Computed values

| formula | space group | case | theory | remark | result |
|---|---|---|---|---|---|
| TiIrGe | P-6m2, No. 187 | (11-20) slab, film thickness 4.2 Å | HSE06 hybrid DFT | - | electronic DOS in a window of about ±0.2 eV centered on the Fermi energy 0.693 states/eV per atom |
| Ag<sub>9</sub>In<sub>2</sub>Bi | P4/mmm, No. 123 | neutral Ag monovacancy (VAg) (site 1 of 4), 24-atom cell, chemical potentials of the pure elements | PET-OMat-S (machine-learned potential) | - | formation energy E<sub>f</sub> 0.38 eV |
| V<sub>2</sub>Al<sub>3</sub> | - | (100) slab, ≈9-Å-thick layer, film plane {310} in the underlying cubic frame, outermost Al exchanged for In | DFT (PBEsol) | - | electronic DOS in a window of about ±0.2 eV centered on the Fermi energy 0.859 states/eV per atom |
| double perovskite Ca<sub>2</sub>FeOsO<sub>6</sub> | P2<sub>1</sub>/c, No. 14 | (010) slab, film thickness 11.0 Å | r2SCAN meta-GGA | doubtful: the run may have ended in a false, metastable or unconverged electronic or spin state | net magnetization 0.70 μB/atom |
| Sc<sub>6</sub>ZnAl<sub>5</sub> | Cmmm, No. 65 | (010) slab, film thickness 21.2 Å | DFT (PBEsol) | - | electronic DOS in a window of about ±0.2 eV centered on the Fermi energy 0.520 states/eV per atom |
| BaRh<sub>2</sub>In | R-3m, No. 166 | (11-20) slab, film thickness 11.5 Å | HSE06 hybrid DFT | doubtful: it includes the strain energy of another functional's geometry | γ<sub>surf</sub> 0.91 J/m^2 |
| B11 TiAg | P4/nmm | Bi substituting for Ti, 1 in 16 | mBEEF | doubtful: it includes the strain energy of another functional's geometry | ΔE<sub>sub</sub> 0.67 eV |
| LaYRu<sub>4</sub> | F-43m, No. 216 | - | r2SCAN meta-GGA | - | a-axis lattice constant 7.599 Å |
| Cu<sub>2</sub>HgBr<sub>3</sub>I | P1, No. 1 | neutral antisite Br on the I sublattice (BrI), 35-atom supercell | DFT (PBEsol) | - | computed widest gap in the density of states around E<sub>F</sub> 0.305 eV; computed highest occupied to lowest unoccupied eigenvalue gap 0.305 eV |
| In3B2As4Sb | P1 | - | HSE06 hybrid DFT | - | computed widest gap in the density of states around E<sub>F</sub> 0.555 eV; computed highest occupied to lowest unoccupied eigenvalue gap 0.555 eV |
| Hf<sub>5</sub>Pd<sub>3</sub> | P4/mmm, No. 123 | (110) slab, film thickness 11.4 Å | r2SCAN meta-GGA | - | γ<sub>surf</sub> 1.85 J/m^2 |
| W3Mo5 | Im-3m | neutral Mo vacancy (next to 2 Mo and 6 W), 32-atom cell, W-rich | r2SCAN meta-GGA | - | formation energy E<sub>f</sub> 3.47 eV |
| Zn<sub>3</sub>InFeO<sub>6</sub> | R3m, No. 160 | neutral O monovacancy (VO) (site 4 of 6), 33-atom supercell | HSE06 hybrid DFT | not the ground state | electronic DOS in a window of about ±0.4 eV centered on the Fermi energy 0.040 states/eV per atom; spin polarisation near the Fermi level 42.12 %; total spin moment m<sub>s</sub> of the cell 14.99 μB; largest local spin magnetic moment μ<sub>spin</sub> 4.055 μB |
| Hf<sub>2</sub>TaAg | Ama2, No. 40 | - | r2SCAN meta-GGA | - | average volume per atom 19.4 Å^3/atom |
| L21 VNi<sub>2</sub>Al | - | Zn substituting for Al (Zn<sub>Al</sub>), sublattice concentration 1/8 | r2SCAN meta-GGA | - | ΔE<sub>sub</sub> 0.89 eV |
| Mg2Cd3S4Te | R3m | (11-20) surface, 4.2 Å film | PET-OMat-S (machine-learned potential) | - | γ<sub>surf</sub> 0.27 J/m^2 |
| 2H delafossite silver aluminium oxide | - | Tl substituting for Al (TlAl), sublattice concentration 1/8 | HSE06 hybrid DFT | - | ΔE<sub>sub</sub> 8.37 eV |
| SrGa6 | P4/nbm | (101) surface, 4.8 Å film | HSE06 hybrid DFT | - | computed electronic band gap 0.00 eV |
| SrCuPtGe<sub>2</sub> | I-4m2, No. 119 | (100) slab, film thickness 8.6 Å | r2SCAN+SOC | - | electronic DOS in a window of about ±0.2 eV centered on the Fermi energy 0.412 states/eV per atom |
| Sc<sub>8</sub>BiSb<sub>5</sub> | I-4, No. 82 | - | r2SCAN meta-GGA | - | electronic DOS in a window of about ±0.4 eV centered on the Fermi energy 0.956 states/eV per atom |
| Cd<sub>5</sub>SeTe<sub>4</sub> | Imm2, No. 44 | - | r2SCAN meta-GGA | - | hole effective mass (harmonic mean over directions) 0.224 m_e |
| Ge11Si | R3 | neutral Si interstitial, 48-atom cell, Si-rich | AM05 | doubtful: it includes the strain energy of another functional's geometry | formation energy E<sub>f</sub> 3.07 eV |
| BaRh2Ge2 | I4/mmm | (101) surface, 11.8 Å film | HSE06 hybrid DFT | - | electronic DOS in a window of about ±0.2 eV centered on the Fermi energy 0.412 states/eV per atom |
| Ba<sub>3</sub>Sr<sub>2</sub>In<sub>4</sub> | P-3m1, No. 164 | Na substituting for Sr (NaSr), sublattice concentration 1/8 | DFT (PBEsol) | - | electronic DOS in a window of about ±0.4 eV centered on the Fermi energy 0.744 states/eV per atom |
| Mg<sub>5</sub>Zn<sub>2</sub>In | Fmmm, No. 69 | neutral O interstitial defect (O<sub>i</sub>), 32-atom cell, chemical potentials of the pure elements | DFT (PBEsol) | - | formation energy E<sub>f</sub> -4.17 eV |
| A15 triniobium germanide | Pm-3n, No. 223 | Sb substituting for Nb (SbNb), sublattice concentration 1/24 | r2SCAN+SOC | - | ΔE<sub>sub</sub> 0.37 eV |
| SrScAg<sub>2</sub> | P4/mmm, No. 123 | Au substituting for Ag (AuAg), sublattice concentration 1/16 | MACE-MPA-0 (machine-learned potential) | - | ΔE<sub>sub</sub> -1.05 eV |
| Cd<sub>3</sub>Zn<sub>2</sub>S<sub>3</sub>Te<sub>2</sub> | Cm, No. 8 | Hg substituting for Cd (HgCd) (site 3 of 3), sublattice concentration 1/9 | r2SCAN meta-GGA | - | a-axis lattice constant 7.298 Å; unit-cell edge length b 4.213 Å; lattice parameter c 17.50 Å; ⟨d⟩ from the doped site to its 4 NNs 2.655 Å; ΔV/V (per-atom volumes) 0.149 % |
| Ca<sub>4</sub>GeTe<sub>4</sub>S | I4, No. 79 | - | DFT (PBEsol) | - | heat of formation -1.38 eV atom⁻¹ |
| IrGaAl<sub>4</sub> | I4<sub>1</sub>/amd, No. 141 | (010) slab, film thickness 4.2 Å | DFT (PBEsol) | - | electronic DOS in a window of about ±0.2 eV centered on the Fermi energy 0.510 states/eV per atom |
| HfRhSi | Pnma, No. 62 | (010) slab, film thickness 7.8 Å | MS0 | - | electronic DOS in a window of about ±0.2 eV centered on the Fermi energy 0.788 states/eV per atom |
| CaMg<sub>2</sub>Hg<sub>3</sub>O<sub>6</sub> | C2/m, No. 12 | - | MACE-MPA-0+D3(BJ) (machine-learned potential) | - | Hill-averaged shear modulus G<sub>H</sub> 26.89 GPa; polycrystalline Young's modulus (Hill) 73.24 GPa; highest Γ-point phonon frequency of the simulation cell 665.1 cm⁻¹; mixing enthalpy with respect to R-3m MgHgO<sub>2</sub> and R-3m CaHgO<sub>2</sub> 3.044 meV per atom; Voigt-Reuss-Hill Poisson ratio ν<sub>VRH</sub> 0.362; v<sub>L</sub> (polycrystal) 4.092 km/s |